Computed values

Task: estimate the PBEsol result for ordered Sn0.3Ge0.4Si0.3 [Cm] (remark: doubtful: the gap is so narrow that the bands may be crossed or inverted).
Answer: calculated band gap 0.1 eV